First-principles data

Within DFT (r2SCAN), C15b MgCu$_{4}$Sn is found to have a calculated band gap of 0.00 eV. TaAsS$_{2}$ (No. 166) was studied in r2SCAN+rVV10, where its calculated band gap equals 0.00 eV.